Relaxed structures from a DFT study of these cases:
- an O vacancy with added N near the interface of SiO2 on Si(001) (model 3)
- an O vacancy near the interface of SiO2 on Si(001) (model 3)

They can include metastable forms and reference structures, such as a clean host or a free molecule. Learned potentials proposed many of the starting structures, and made any amorphous part.

A periodic cell (H6NO68Si133, charge +1), relaxed in r2SCAN:
208
Lattice="10.8886 0 0 0 10.8886 0 0.5359 0.1607 30.0152" pbc="T T T"
O 2.827 8.199 0.177
O 8.347 2.706 0.261
Si 4.408 4.111 0.607
Si 1.672 7.103 0.588
Si 3.949 9.326 0.612
Si 1.292 1.269 0.676
Si 7.461 7.37 0.733
Si 9.147 9.098 0.704
Si 7.262 1.57 0.751
Si 9.469 3.774 0.821
Si 2.834 5.412 1.857
Si 5.597 8.204 1.933
Si 2.838 0.04 1.968
Si 8.334 5.521 1.958
Si 0.095 8.214 1.964
Si 5.682 2.775 2.054
Si 8.316 10.84 2.089
Si 0.076 2.605 2.171
Si 4.234 6.767 3.247
Si 4.24 1.386 3.316
Si 1.502 4.085 3.313
Si 1.466 9.57 3.329
Si 6.993 4.168 3.38
Si 9.724 6.792 3.364
Si 6.856 9.562 3.395
Si 9.643 1.268 3.498
Si 2.864 8.155 4.64
Si 2.87 2.737 4.698
Si 0.173 5.432 4.734
Si 5.572 5.476 4.725
Si 8.292 8.166 4.697
Si 5.545 0.04 4.761
Si 8.302 2.739 4.759
Si 0.154 10.842 4.818
Si 1.511 1.374 6.083
Si 6.926 1.39 6.101
Si 4.222 4.098 6.067
Si 9.691 4.078 6.09
Si 1.529 6.813 6.057
Si 6.939 6.825 6.08
Si 4.186 9.521 6.055
Si 9.641 9.496 6.107
Si 8.308 5.441 7.436
Si 0.145 8.141 7.445
Si 5.565 8.187 7.445
Si 2.849 10.882 7.448
Si 0.147 2.715 7.471
Si 5.574 2.747 7.461
Si 2.872 5.456 7.454
Si 8.293 10.898 7.46
Si 4.205 1.376 8.781
Si 9.657 1.362 8.828
Si 1.512 4.082 8.804
Si 6.95 4.096 8.81
Si 4.224 6.822 8.821
Si 9.672 6.786 8.794
Si 1.48 9.525 8.8
Si 6.915 9.551 8.809
Si 8.291 8.151 10.13
Si 2.878 2.727 10.181
Si 8.294 2.732 10.205
Si 11.031 5.422 10.169
Si 5.6 5.456 10.184
Si 2.844 8.182 10.188
Si 5.55 10.931 10.168
Si 11.021 10.875 10.187
Si 1.515 1.357 11.518
Si 4.245 4.094 11.54
Si 1.498 6.774 11.522
Si 6.963 6.815 11.537
Si 9.623 9.498 11.495
Si 4.188 9.589 11.527
Si 6.873 1.406 11.55
Si 9.675 4.091 11.553
Si 10.955 8.087 12.844
Si 5.578 8.219 12.831
Si 8.213 10.844 12.818
Si 11.061 2.706 12.881
Si 2.904 5.45 12.906
Si 8.321 5.454 12.939
Si 5.563 2.782 13.002
Si 2.848 10.926 12.96
Si 9.587 1.321 14.075
Si 1.424 9.441 14.132
Si 1.556 4.061 14.242
Si 4.27 6.891 14.213
Si 9.656 6.796 14.346
Si 6.886 9.527 14.259
Si 4.194 1.419 14.382
Si 6.963 4.168 14.361
Si 10.874 10.751 15.402
Si 2.811 8.183 15.533
Si 8.381 2.681 15.553
Si 11.095 5.392 15.613
Si 5.757 5.771 15.672
Si 8.248 8.194 15.661
Si 5.579 10.91 15.671
Si 3.045 2.978 15.78
O 1.053 0.904 16.078
Si 10.111 3.648 16.811
Si 7.255 1.152 16.933
Si 4.212 4.636 16.896
Si 1.781 6.574 16.91
Si 3.998 9.655 16.881
Si 9.396 9.757 16.931
Si 0.817 1.996 17.261
O 2.334 2.598 17.257
Si 6.898 7.135 17.271
O 2.999 5.612 17.427
O 8.334 10.908 17.433
H 3.077 10.595 17.577
O 6.718 1.996 18.206
O 4.998 4.011 18.164
H 9.71 4.023 18.176
O 1.062 7.228 18.202
O 9.983 8.995 18.246
Si 5.354 8.557 18.396
O 11.179 1.182 18.545
Si 6.3 3.4 18.903
O 7.548 4.443 18.858
O 9.547 6.423 18.89
Si 10.597 7.665 18.969
Si 7.976 6.004 19.141
O 5.971 9.83 19.235
O 4.681 7.537 19.477
Si 10.914 1.203 20.151
O 5.852 3.082 20.394
O 9.323 1.159 20.503
O 11.017 8.087 20.461
O 0.685 2.57 20.664
O 7.703 6.315 20.688
Si 5.64 10.379 20.746
O 0.69 10.729 20.735
O 4.647 0.763 20.781
O 3.265 2.953 21.001
Si 4.535 7.623 21.112
Si 4.716 2.316 21.254
O 1.582 4.942 21.409
Si 10.912 9.403 21.407
O 7.027 10.89 21.367
O 2.998 7.256 21.466
O 4.925 9.151 21.525
Si 8.587 0.231 21.633
Si 1.791 3.326 21.567
O 9.334 9.689 21.624
O 5.471 6.565 21.843
Si 7.017 6.145 22.199
Si 2.311 6.066 22.324
O 6.97 4.535 22.59
O 5.209 2.5 22.782
O 0.758 9.146 22.805
O 8.761 0.94 23.064
O 1.542 2.789 23.067
O 3.466 5.254 23.118
O 1.325 6.682 23.436
N 7.671 7.074 23.37
Si 6.222 3.503 23.579
H 1.994 3.211 23.805
Si 0.678 8.055 23.996
O 7.216 2.553 24.44
Si 8.096 1.2 24.506
O 10.082 7.768 24.457
Si 3.943 5.12 24.642
O 5.349 4.345 24.662
Si 8.575 7.234 24.718
O 7.213 10.79 24.946
O 2.768 4.205 25.312
O 1.5 8.639 25.25
O 4.062 6.561 25.354
O 9.319 1.443 25.544
O 8.742 5.811 25.565
O 5.472 8.828 25.734
O 8.02 8.356 25.814
Si 6.933 9.528 25.936
H 2.904 10.635 25.938
O 0.769 2.685 26.149
Si 4.581 7.659 26.421
Si 2.217 9.441 26.441
Si 10.169 2.24 26.643
Si 2.042 3.568 26.593
O 9.398 3.611 27.049
Si 8.98 5.19 27.011
O 3.302 8.402 27.097
O 3.111 2.618 27.351
O 5.291 4.158 27.435
O 6.941 10.182 27.444
O 1.636 4.781 27.581
O 5.434 6.838 27.551
O 1.131 9.932 27.56
O 5.38 1.455 27.744
O 10.172 6.034 27.769
O 10.39 1.19 27.883
O 7.625 5.323 27.894
Si 4.567 2.823 28.002
Si 6.041 5.446 28.096
Si 6.159 0.236 28.471
Si 11.048 10.753 28.543
Si 0.595 5.524 28.55
O 9.925 9.736 29.162
O 1.404 6.723 29.291
H 7.701 7.291 29.321
O 5.1 10.216 29.313
O 7.212 0.932 29.49
O 4.413 3.102 29.607
H 2.346 2.366 29.696
O 10.982 4.447 29.654
O 5.762 5.365 29.717
O 0.955 0.301 29.898

A periodic cell (H6NO68Si133, charge -1), relaxed in r2SCAN:
208
Lattice="10.8886 0 0 0 10.8886 0 0.5359 0.1607 30.0152" pbc="T T T"
O 2.825 8.192 0.174
O 8.336 2.706 0.254
Si 4.401 4.112 0.64
Si 1.671 7.099 0.616
Si 3.941 9.321 0.632
Si 1.294 1.275 0.707
Si 9.154 9.103 0.735
Si 7.256 1.572 0.775
Si 9.457 3.769 0.836
Si 7.464 7.38 0.758
Si 2.823 5.408 1.861
Si 5.589 8.207 1.939
Si 2.836 0.035 1.976
Si 8.336 5.52 1.958
Si 0.099 8.209 1.97
Si 5.683 2.777 2.061
Si 8.306 10.845 2.092
Si 0.051 2.599 2.182
Si 4.235 1.388 3.33
Si 1.492 4.078 3.324
Si 4.23 6.763 3.264
Si 6.994 4.169 3.397
Si 9.721 6.79 3.375
Si 1.461 9.568 3.351
Si 6.849 9.564 3.406
Si 9.633 1.258 3.525
Si 2.859 8.152 4.636
Si 2.862 2.737 4.696
Si 0.166 5.429 4.735
Si 5.567 5.471 4.723
Si 8.285 8.166 4.69
Si 5.538 0.039 4.763
Si 8.297 2.738 4.759
Si 0.149 10.843 4.822
Si 1.507 1.375 6.093
Si 6.918 1.392 6.109
Si 4.215 4.095 6.076
Si 9.684 4.075 6.1
Si 1.524 6.812 6.063
Si 6.934 6.825 6.083
Si 4.179 9.518 6.062
Si 9.633 9.492 6.113
Si 8.3 5.441 7.428
Si 2.865 5.456 7.446
Si 0.133 8.14 7.436
Si 5.561 8.186 7.437
Si 2.842 10.883 7.441
Si 0.142 2.715 7.466
Si 5.565 2.746 7.455
Si 8.287 10.897 7.451
Si 4.201 1.372 8.784
Si 9.653 1.359 8.828
Si 1.507 4.081 8.807
Si 6.944 4.093 8.81
Si 4.22 6.819 8.821
Si 9.668 6.782 8.794
Si 1.473 9.522 8.798
Si 6.911 9.55 8.808
Si 8.286 8.151 10.117
Si 2.871 2.725 10.168
Si 8.288 2.73 10.189
Si 11.023 5.421 10.157
Si 5.594 5.453 10.171
Si 2.838 8.182 10.172
Si 5.545 10.93 10.155
Si 11.015 10.873 10.175
Si 1.513 1.352 11.514
Si 6.875 1.398 11.544
Si 4.243 4.088 11.535
Si 9.673 4.085 11.546
Si 1.495 6.771 11.515
Si 6.959 6.811 11.529
Si 9.621 9.493 11.49
Si 4.186 9.585 11.52
Si 10.953 8.084 12.83
Si 5.573 8.216 12.81
Si 8.212 10.842 12.804
Si 11.055 2.704 12.859
Si 2.901 5.448 12.888
Si 8.316 5.45 12.92
Si 2.845 10.922 12.944
Si 5.561 2.776 12.984
Si 9.595 1.31 14.068
Si 1.425 9.432 14.125
Si 1.556 4.052 14.226
Si 4.273 6.886 14.201
Si 6.885 9.519 14.244
Si 6.963 4.161 14.349
Si 9.654 6.789 14.332
Si 4.198 1.41 14.373
Si 10.876 10.744 15.387
Si 8.377 2.674 15.531
Si 2.812 8.174 15.516
Si 11.094 5.385 15.59
Si 8.243 8.186 15.639
Si 5.756 5.765 15.653
Si 5.578 10.897 15.657
Si 3.042 2.97 15.755
O 1.057 0.871 16.103
Si 10.111 3.636 16.787
Si 7.257 1.142 16.912
Si 4.211 4.626 16.866
Si 1.782 6.562 16.887
Si 3.998 9.639 16.878
Si 9.392 9.745 16.9
Si 0.819 1.994 17.25
O 2.335 2.596 17.242
Si 6.894 7.134 17.257
O 3.001 5.602 17.414
O 8.34 10.902 17.421
H 3.08 10.587 17.568
O 4.995 3.996 18.139
O 6.722 1.982 18.195
H 9.715 4.015 18.154
O 1.062 7.209 18.188
O 9.983 8.984 18.22
Si 5.359 8.553 18.39
O 11.193 1.212 18.564
O 7.55 4.434 18.83
Si 6.303 3.395 18.873
O 9.543 6.415 18.884
Si 10.594 7.655 18.943
Si 7.964 6.002 19.119
O 5.973 9.836 19.232
O 4.712 7.538 19.499
Si 10.913 1.219 20.161
O 5.855 3.09 20.37
O 11.016 8.088 20.436
O 9.32 1.193 20.51
O 0.688 2.575 20.702
O 7.674 6.304 20.662
Si 5.631 10.401 20.728
O 0.667 10.733 20.745
O 4.628 0.781 20.758
O 3.269 2.98 20.994
Si 4.561 7.639 21.129
Si 4.72 2.334 21.234
O 1.585 4.958 21.431
Si 10.871 9.396 21.383
O 7.006 10.945 21.354
O 3.021 7.264 21.477
O 4.919 9.182 21.525
O 9.288 9.687 21.543
Si 8.572 0.242 21.613
Si 1.802 3.342 21.583
O 5.5 6.614 21.899
Si 7.06 6.178 22.216
Si 2.326 6.084 22.338
O 6.975 4.552 22.583
O 5.216 2.512 22.761
O 0.666 9.139 22.803
O 8.773 0.898 23.067
O 1.58 2.801 23.086
O 3.472 5.259 23.131
N 7.779 7.093 23.336
O 1.343 6.71 23.445
Si 6.234 3.512 23.561
H 2.023 3.235 23.823
Si 0.682 8.074 24.02
O 7.229 2.547 24.405
Si 8.102 1.191 24.502
O 10.141 7.746 24.603
O 5.355 4.329 24.66
Si 3.956 5.114 24.653
Si 8.595 7.23 24.724
O 7.208 10.795 24.958
O 1.577 8.725 25.191
O 2.775 4.202 25.322
O 4.079 6.553 25.364
O 9.328 1.45 25.531
O 8.722 5.804 25.587
O 5.467 8.83 25.747
O 8.015 8.359 25.814
Si 6.933 9.528 25.95
H 2.957 10.664 26.03
O 0.772 2.689 26.155
Si 4.588 7.653 26.435
Si 2.239 9.459 26.457
Si 10.171 2.237 26.648
Si 2.043 3.572 26.609
Si 8.976 5.185 27.029
O 9.393 3.603 27.05
O 3.296 8.383 27.101
O 3.111 2.622 27.365
O 5.287 4.159 27.443
O 1.112 9.916 27.545
O 6.934 10.188 27.453
O 1.63 4.789 27.584
O 5.445 6.834 27.559
O 5.374 1.453 27.751
O 10.17 6.024 27.784
O 10.387 1.175 27.871
O 7.623 5.307 27.917
Si 4.567 2.823 28.023
Si 6.04 5.44 28.122
Si 6.151 0.235 28.493
Si 0.592 5.517 28.576
Si 11.052 10.747 28.552
O 9.936 9.74 29.183
O 1.399 6.715 29.31
H 7.708 7.306 29.342
O 5.09 10.209 29.319
O 7.203 0.933 29.503
O 4.42 3.103 29.62
O 10.979 4.424 29.657
O 5.75 5.365 29.732
H 2.352 2.397 29.751
O 0.992 0.315 29.87

A periodic cell (H6NO68Si133, net moment 1 μB), relaxed in r2SCAN:
208
Lattice="10.8886 0 0 0 10.8886 0 0.5359 0.1607 30.0152" pbc="T T T"
O 2.826 8.198 0.174
O 8.34 2.709 0.258
Si 4.406 4.113 0.625
Si 1.671 7.103 0.603
Si 3.944 9.325 0.624
Si 1.293 1.277 0.695
Si 7.462 7.378 0.748
Si 9.15 9.103 0.722
Si 7.259 1.573 0.766
Si 9.461 3.775 0.831
Si 2.83 5.412 1.858
Si 5.592 8.209 1.938
Si 2.837 0.041 1.973
Si 8.334 5.523 1.961
Si 0.097 8.214 1.968
Si 5.683 2.779 2.06
Si 8.311 10.845 2.093
Si 0.062 2.606 2.178
Si 4.237 1.39 3.325
Si 1.497 4.085 3.319
Si 4.232 6.768 3.257
Si 1.463 9.572 3.341
Si 6.993 4.171 3.391
Si 9.722 6.794 3.371
Si 6.852 9.566 3.402
Si 9.637 1.266 3.513
Si 2.861 8.156 4.639
Si 2.865 2.74 4.698
Si 0.169 5.434 4.736
Si 5.568 5.476 4.725
Si 8.288 8.169 4.695
Si 5.541 0.042 4.764
Si 8.299 2.742 4.761
Si 0.151 10.846 4.821
Si 1.509 1.377 6.089
Si 6.922 1.394 6.107
Si 4.219 4.099 6.073
Si 9.688 4.079 6.097
Si 1.526 6.815 6.062
Si 6.937 6.827 6.083
Si 4.183 9.521 6.06
Si 9.637 9.496 6.112
Si 8.304 5.444 7.433
Si 0.138 8.143 7.442
Si 5.563 8.189 7.442
Si 2.845 10.885 7.445
Si 0.144 2.718 7.47
Si 5.569 2.75 7.459
Si 2.868 5.459 7.451
Si 8.29 10.9 7.457
Si 4.203 1.376 8.784
Si 9.655 1.363 8.83
Si 1.51 4.083 8.807
Si 6.948 4.097 8.812
Si 4.223 6.822 8.822
Si 9.671 6.786 8.795
Si 1.477 9.525 8.8
Si 6.913 9.552 8.81
Si 8.289 8.153 10.124
Si 2.874 2.728 10.175
Si 8.291 2.733 10.198
Si 11.027 5.424 10.163
Si 5.597 5.457 10.178
Si 2.841 8.184 10.181
Si 5.547 10.932 10.162
Si 11.019 10.876 10.182
Si 1.516 1.355 11.518
Si 6.875 1.402 11.547
Si 4.245 4.092 11.538
Si 1.499 6.773 11.52
Si 6.962 6.814 11.534
Si 9.624 9.496 11.493
Si 4.189 9.588 11.525
Si 9.676 4.089 11.55
Si 10.955 8.087 12.837
Si 5.577 8.219 12.82
Si 8.213 10.843 12.81
Si 11.059 2.707 12.87
Si 2.904 5.45 12.898
Si 8.32 5.453 12.929
Si 5.563 2.78 12.992
Si 2.848 10.925 12.953
Si 9.594 1.313 14.071
Si 1.427 9.435 14.13
Si 1.56 4.055 14.235
Si 4.276 6.888 14.208
Si 9.657 6.793 14.339
Si 6.888 9.523 14.252
Si 4.199 1.415 14.378
Si 6.965 4.163 14.354
Si 10.877 10.747 15.394
Si 8.381 2.677 15.539
Si 2.814 8.178 15.523
Si 11.097 5.389 15.599
Si 5.759 5.765 15.662
Si 8.249 8.19 15.651
Si 5.582 10.905 15.663
Si 3.046 2.974 15.768
O 1.057 0.889 16.089
Si 10.112 3.644 16.796
Si 7.26 1.148 16.922
Si 4.214 4.63 16.881
Si 1.785 6.568 16.897
Si 4 9.649 16.876
Si 9.397 9.752 16.915
Si 0.819 1.998 17.252
O 2.335 2.598 17.251
Si 6.898 7.134 17.264
O 3.003 5.606 17.42
O 8.341 10.906 17.428
H 3.08 10.592 17.57
O 6.724 1.99 18.201
O 4.998 4.004 18.154
H 9.709 4.019 18.161
O 1.065 7.219 18.195
O 9.984 8.99 18.235
Si 5.355 8.553 18.386
O 11.184 1.199 18.551
Si 6.301 3.396 18.89
O 7.548 4.439 18.858
O 9.548 6.419 18.891
Si 10.599 7.66 18.955
Si 7.973 6.004 19.129
O 5.976 9.823 19.236
O 4.684 7.537 19.478
Si 10.912 1.206 20.151
O 5.85 3.079 20.384
O 11.019 8.086 20.449
O 9.322 1.161 20.505
O 0.68 2.567 20.687
O 7.701 6.312 20.681
Si 5.641 10.376 20.74
O 0.686 10.73 20.732
O 4.646 0.76 20.778
O 3.264 2.95 21.002
Si 4.539 7.623 21.109
Si 4.718 2.315 21.246
O 1.585 4.94 21.418
Si 10.908 9.399 21.395
O 7.024 10.892 21.369
O 3.003 7.254 21.47
O 4.925 9.152 21.526
Si 8.585 0.227 21.629
Si 1.794 3.324 21.576
O 9.329 9.683 21.611
O 5.475 6.569 21.849
Si 7.024 6.147 22.193
Si 2.315 6.067 22.329
O 6.972 4.535 22.586
O 5.211 2.5 22.774
O 0.749 9.143 22.796
O 8.765 0.927 23.066
O 1.556 2.791 23.08
O 3.467 5.254 23.125
O 1.327 6.685 23.438
N 7.684 7.071 23.365
Si 6.224 3.502 23.573
H 2.006 3.22 23.816
Si 0.679 8.06 23.995
O 7.22 2.55 24.429
Si 8.099 1.197 24.506
O 10.087 7.772 24.467
Si 3.947 5.118 24.648
O 5.351 4.339 24.66
Si 8.577 7.235 24.72
O 7.213 10.792 24.952
O 1.51 8.656 25.237
O 2.771 4.205 25.319
O 4.07 6.56 25.356
O 9.325 1.448 25.538
O 8.744 5.814 25.568
O 5.471 8.829 25.742
O 8.018 8.359 25.812
Si 6.932 9.531 25.946
H 2.911 10.638 25.954
O 0.771 2.688 26.154
Si 4.582 7.657 26.428
Si 2.216 9.445 26.446
Si 10.17 2.24 26.647
Si 2.043 3.571 26.604
O 9.394 3.611 27.043
Si 8.981 5.192 27.016
O 3.296 8.397 27.095
O 3.113 2.62 27.358
O 5.291 4.159 27.437
O 6.939 10.186 27.45
O 1.635 4.785 27.586
O 5.434 6.837 27.556
O 1.12 9.931 27.553
O 5.378 1.455 27.747
O 10.175 6.032 27.77
O 10.386 1.187 27.88
O 7.623 5.324 27.893
Si 4.569 2.824 28.013
Si 6.04 5.444 28.108
Si 6.156 0.237 28.485
Si 0.594 5.523 28.564
Si 11.049 10.755 28.551
O 9.931 9.741 29.174
O 1.401 6.722 29.3
H 7.704 7.302 29.334
O 5.095 10.213 29.316
O 7.208 0.935 29.498
O 4.418 3.104 29.613
H 2.349 2.387 29.727
O 10.974 4.44 29.653
O 5.762 5.364 29.723
O 0.974 0.314 29.885

A periodic cell (H6NO68Si133, charge -1), relaxed in HSE06:
208
Lattice="10.8886 0 0 0 10.8886 0 0.5359 0.1607 30.0152" pbc="T T T"
O 2.831 8.186 0.204
O 8.33 2.71 0.289
Si 1.679 7.092 0.639
Si 1.298 1.268 0.725
Si 4.409 4.119 0.65
Si 3.945 9.314 0.659
Si 7.255 1.57 0.797
Si 7.475 7.381 0.793
Si 9.165 9.107 0.758
Si 9.454 3.767 0.865
Si 2.836 5.41 1.883
Si 2.83 0.022 1.998
Si 8.338 5.517 1.989
Si 0.103 8.204 1.989
Si 5.594 8.205 1.964
Si 5.679 2.775 2.074
Si 8.308 10.844 2.111
Si 0.054 2.594 2.198
Si 4.232 1.384 3.342
Si 1.497 4.075 3.335
Si 4.236 6.762 3.284
Si 6.99 4.165 3.414
Si 9.724 6.789 3.393
Si 1.461 9.56 3.371
Si 6.852 9.563 3.422
Si 9.635 1.256 3.541
Si 2.863 2.733 4.706
Si 0.171 5.425 4.745
Si 5.567 5.467 4.738
Si 2.861 8.148 4.651
Si 8.287 8.164 4.7
Si 5.538 0.039 4.772
Si 8.296 2.735 4.768
Si 0.148 10.839 4.835
Si 1.507 1.372 6.1
Si 6.918 1.39 6.115
Si 4.214 4.092 6.084
Si 9.685 4.072 6.104
Si 1.526 6.808 6.072
Si 6.936 6.822 6.091
Si 4.18 9.516 6.069
Si 9.632 9.489 6.121
Si 8.301 5.438 7.429
Si 0.133 8.136 7.437
Si 5.561 8.184 7.439
Si 2.841 10.88 7.443
Si 0.14 2.713 7.467
Si 5.564 2.744 7.457
Si 2.865 5.452 7.451
Si 8.286 10.895 7.453
Si 4.2 1.37 8.781
Si 9.65 1.357 8.826
Si 1.505 4.079 8.805
Si 6.944 4.091 8.806
Si 4.218 6.818 8.819
Si 9.667 6.78 8.791
Si 1.471 9.519 8.794
Si 6.909 9.548 8.807
Si 8.284 8.148 10.109
Si 5.543 10.928 10.15
Si 2.869 2.723 10.16
Si 8.284 2.727 10.183
Si 11.021 5.421 10.151
Si 5.592 5.451 10.163
Si 2.833 8.18 10.166
Si 11.012 10.87 10.166
Si 1.51 1.349 11.5
Si 6.871 1.396 11.537
Si 4.239 4.086 11.521
Si 9.667 4.085 11.532
Si 1.491 6.77 11.509
Si 6.955 6.811 11.517
Si 9.618 9.491 11.478
Si 4.18 9.584 11.507
Si 11.05 2.703 12.836
Si 10.947 8.085 12.818
Si 5.566 8.214 12.792
Si 8.209 10.836 12.79
Si 2.899 5.446 12.872
Si 8.31 5.449 12.901
Si 2.84 10.92 12.929
Si 5.554 2.775 12.97
Si 9.593 1.31 14.044
Si 1.42 9.435 14.112
Si 1.549 4.049 14.199
Si 4.268 6.885 14.183
Si 6.875 9.515 14.224
Si 6.953 4.163 14.326
Si 9.642 6.79 14.311
Si 4.189 1.408 14.355
Si 10.862 10.743 15.368
Si 8.369 2.673 15.495
Si 2.808 8.172 15.496
Si 11.088 5.385 15.553
Si 5.747 5.764 15.634
Si 8.219 8.173 15.62
Si 5.571 10.895 15.633
Si 3.024 2.967 15.731
O 1.028 0.854 16.119
Si 10.098 3.643 16.745
Si 4.197 4.622 16.837
Si 7.25 1.145 16.878
Si 1.771 6.558 16.857
Si 3.998 9.636 16.855
Si 9.37 9.737 16.863
Si 0.799 2.003 17.237
O 2.314 2.597 17.211
Si 6.879 7.126 17.249
O 2.988 5.598 17.378
O 8.328 10.901 17.38
H 3.078 10.584 17.538
O 4.989 3.994 18.103
H 9.686 4.041 18.1
O 6.718 1.994 18.154
O 1.039 7.199 18.151
O 9.97 8.975 18.174
Si 5.346 8.549 18.378
O 11.172 1.265 18.572
Si 6.288 3.394 18.847
O 7.533 4.435 18.822
O 9.527 6.421 18.875
Si 10.581 7.657 18.912
Si 7.955 5.997 19.116
O 5.957 9.828 19.22
O 4.694 7.541 19.486
Si 10.9 1.237 20.166
O 5.827 3.079 20.335
O 11.015 8.109 20.393
O 9.312 1.199 20.525
O 0.671 2.582 20.732
O 7.677 6.29 20.66
Si 5.625 10.39 20.718
O 0.661 10.746 20.721
O 4.626 0.77 20.752
O 3.253 2.961 21
Si 4.555 7.635 21.116
Si 4.71 2.323 21.219
O 7.005 10.922 21.337
Si 10.875 9.405 21.354
O 1.586 4.951 21.453
O 3.021 7.252 21.471
O 4.91 9.176 21.514
O 9.294 9.687 21.531
Si 8.565 0.232 21.612
Si 1.797 3.337 21.602
O 5.503 6.618 21.878
Si 7.055 6.172 22.211
Si 2.324 6.087 22.347
O 6.955 4.549 22.578
O 5.218 2.504 22.738
O 0.678 9.142 22.768
O 8.751 0.871 23.073
O 1.585 2.796 23.103
O 3.466 5.271 23.147
N 7.768 7.074 23.342
O 1.341 6.727 23.443
Si 6.221 3.503 23.549
H 2.014 3.238 23.84
Si 0.676 8.094 23.998
O 7.22 2.542 24.389
Si 8.093 1.192 24.505
O 10.129 7.779 24.564
O 5.334 4.3 24.654
Si 3.951 5.11 24.664
Si 8.595 7.241 24.717
O 7.201 10.809 24.99
O 1.557 8.754 25.174
O 2.762 4.217 25.339
O 4.101 6.544 25.372
O 9.326 1.473 25.518
O 8.757 5.83 25.595
O 8.014 8.372 25.803
O 5.468 8.829 25.775
Si 6.93 9.534 25.969
H 2.953 10.667 26.034
O 0.775 2.689 26.175
Si 4.583 7.649 26.446
Si 2.226 9.463 26.449
Si 10.166 2.242 26.647
Si 2.043 3.575 26.626
O 9.395 3.612 27.048
Si 8.986 5.197 27.033
O 3.275 8.374 27.082
O 3.122 2.632 27.37
O 5.309 4.15 27.457
O 1.104 9.918 27.541
O 6.927 10.187 27.474
O 1.626 4.776 27.613
O 5.424 6.828 27.579
O 5.367 1.45 27.788
O 10.178 6.019 27.806
O 10.37 1.164 27.858
O 7.626 5.329 27.905
Si 4.573 2.828 28.039
Si 6.045 5.441 28.13
Si 6.152 0.233 28.52
Si 0.593 5.51 28.603
Si 11.051 10.751 28.551
O 9.951 9.744 29.208
O 1.408 6.698 29.34
H 7.721 7.297 29.381
O 5.101 10.207 29.355
O 7.205 0.933 29.526
O 4.41 3.125 29.629
O 10.971 4.429 29.687
O 5.768 5.36 29.741
H 2.393 2.396 29.799
O 0.999 0.34 29.853
